DFT results

According to r2SCAN+D3(BJ), neutral tungsten on the hafnium site in Hf₂IrO₈W (space group Cmmm) (24-atom cell, chemical potentials of the pure elements) has a defect formation energy of 5.62 eV. According to r2SCAN+SOC, a neutral vacant carbon site (site 1 of 2) in AlC₄Zr₆ (space group P2₁/m) (44-atom cell, chemical potentials of the pure elements) (remark: doubtful: it includes the strain energy of another functional's geometry) has a defect formation energy of 2.54 eV. At the LAK level, a neutral oxygen interstitial in CaFeO₆Te (space group P312) (27-atom cell, chemical potentials of the pure elements) (remark: doubtful: it includes the strain energy of another functional's geometry) shows a defect formation energy of 2.98 eV. At the DFT (PBEsol) level, neutral zirconium on the sodium site in Au₃NaTe₄Zr (space group P-43m) (36-atom cell, chemical potentials of the pure elements) (remark: doubtful) shows a defect formation energy of 2.64 eV. According to DFT (PBEsol), a neutral Y vacancy (next to 1 Au and 1 O) in Y4AuGaO (space group P21/m) (28-atom cell, from the pure elements) has a defect formation energy of 3.06 eV. At the SOGGA level, a neutral vacant copper site (site 3 of 3) in Cu₅Ga₄Mg₂ (space group Fmmm) (33-atom cell, chemical potentials of the pure elements) (remark: doubtful: it includes the strain energy of another functional's geometry) shows a defect formation energy of 0.79 eV. At the hybrid DFT (HSE06) level, a neutral N interstitial in Zr5Sb3P (space group P63/mcm) (36-atom cell, from the pure elements) (remark: doubtful: it includes the strain energy of another functional's geometry) shows a defect formation energy of 0.64 eV. According to r2SCAN+rVV10, neutral zinc on the rhodium site in NiRhZn₂ (space group P4/mmm) (32-atom cell, chemical potentials of the pure elements) has a defect formation energy of 0.96 eV. At the DFT (r2SCAN) level, a neutral vacant aluminum site (next to 6 Al, 2 Cu and 2 Ir) in Al₆CuIrTi (space group P4mm) (36-atom cell, chemical potentials of the pure elements) shows a defect formation energy of 1.25 eV. At the hybrid DFT (HSE06) level, neutral calcium on the rubidium site in CaCl₃Rb (space group R3c) (40-atom cell, chemical potentials of the pure elements) (remark: doubtful: it includes the strain energy of another functional's geometry) shows a defect formation energy of 1.87 eV. At the PET-OMat-S (machine-learned potential) level, a neutral C interstitial in Hf2Ta2C3N (space group Pmmm) (32-atom cell, from the pure elements) shows a defect formation energy of 3.90 eV. According to DFT (r2SCAN), neutral niobium on the manganese site (site 1 of 4) in Mn₈NbRu₃ (space group P3m1) (36-atom cell, chemical potentials of the pure elements) has a defect formation energy of 0.86 eV. According to MACE-MPA-0 (machine-learned potential), a neutral interstitial carbon atom in LaRh₆Se₈ (space group R-3) (30-atom cell, chemical potentials of the pure elements) has a defect formation energy of 2.39 eV. According to hybrid DFT (HSE06), neutral germanium on the calcium site in BaCaGeS₄ (space group P2₁/m) (56-atom cell, chemical potentials of the pure elements) (remark: doubtful: it includes the strain energy of another functional's geometry) has a defect formation energy of 4.50 eV. According to DFT (PBEsol), a neutral Ti-on-Zn antisite in HfTiZn2 (space group P4/mmm) (32-atom cell, from the pure elements) has a defect formation energy of 0.84 eV. According to SevenNet-0+D3(BJ) (machine-learned potential), a neutral Ga vacancy (site 1 of 3) in a sheet of InGa3Se4 (32-atom cell, from the pure elements) has a defect formation energy of 1.13 eV. At the PET-MAD-S 1.6 (machine-learned potential) level, a neutral interstitial copper atom in Al₃As₂GaP₂ (space group R3m) (32-atom cell, chemical potentials of the pure elements) shows a defect formation energy of 1.23 eV. According to DFT (PBEsol), a neutral vacant nitrogen site (site 3 of 5) in GaIn₄N₅ (space group R3m) (30-atom cell, chemical potentials of the pure elements) has a defect formation energy of 1.37 eV. According to DFT (r2SCAN), neutral calcium on the barium site in Ba₄Ca₅Sr₄ (space group P-1) (26-atom cell, chemical potentials of the pure elements) has a defect formation energy of -0.01 eV. According to r2SCAN+D3(BJ)-ATM, a neutral interstitial hydrogen atom in O₃SnZn (space group R32) (40-atom cell, chemical potentials of the pure elements) has a defect formation energy of 1.35 eV. At the hybrid DFT (HSE06) level, a neutral N vacancy (site 6 of 6) in TaW3Mo2N6 (space group P3m1) (48-atom cell, from the pure elements) (remark: doubtful: it includes the strain energy of another functional's geometry) shows a defect formation energy of 1.08 eV. According to DFT (r2SCAN), neutral rhodium on the aluminum site (8-fold site) in Al₄NiRh₃ (space group P4/mmm) (32-atom cell, chemical potentials of the pure elements) has a defect formation energy of 3.14 eV. According to hybrid DFT (HSE06), a neutral Zr interstitial in Zr6CoAs2 (space group P31m) (27-atom cell, from the pure elements) (remark: doubtful: it includes the strain energy of another functional's geometry) has a defect formation energy of 5.20 eV. At the MACE-MPA-0 (machine-learned potential) level, a neutral Se-on-Pd antisite in PdCu2Se4 (space group Imma) (28-atom cell, from the pure elements) shows a defect formation energy of 1.39 eV. According to MACE-MPA-0 (machine-learned potential), a neutral vacant germanium site in Ge₂Mg₂Rh₃ (space group R-3m) (28-atom cell, chemical potentials of the pure elements) has a defect formation energy of 2.45 eV. At the r2SCAN+SOC level, neutral palladium on the bismuth site (5-fold site) in Bi₃GePd₄Sr₂ (space group P-4m2) (30-atom cell, chemical potentials of the pure elements) (remark: doubtful: it includes the strain energy of another functional's geometry) shows a defect formation energy of 1.41 eV. At the TM level, a neutral vacant sulfur site (site 1 of 7) in S₇SeVW₃ (space group Pm) (24-atom cell, chemical potentials of the pure elements) (remark: doubtful: it includes the strain energy of another functional's geometry) shows a defect formation energy of 3.35 eV. According to hybrid DFT (HSE06), a neutral vacant fluorine site in F₆MnTi (space group R-3) (32-atom cell, chemical potentials of the pure elements) (remark: doubtful: it includes the strain energy of another functional's geometry) has a defect formation energy of 4.93 eV. At the SevenNet-0 (machine-learned potential) level, a neutral Nb vacancy in Sr2CaNbO6 (space group P21/c) (40-atom cell, from the pure elements) shows a defect formation energy of 11.19 eV. According to DFT (r2SCAN), neutral silver on the antimony site in Ag₄BiSb (space group F-43m) (48-atom cell, chemical potentials of the pure elements) (remark: doubtful) has a defect formation energy of -0.51 eV. At the DFT (PBEsol) level, a neutral vacant gallium site (site 2 of 7) in AsGa₇P₄Sb₂ (space group Cm) (28-atom cell, chemical potentials of the pure elements) (remark: doubtful: it relaxed to a cell whose proportions differ from the given one's by over 8%) shows a defect formation energy of 3.49 eV. At the SevenNet-0 (machine-learned potential) level, a neutral interstitial hydrogen atom in Au₈Cu₃ (space group C2/m) (Cu-rich limit, 33-atom supercell) shows a defect formation energy of 0.29 eV.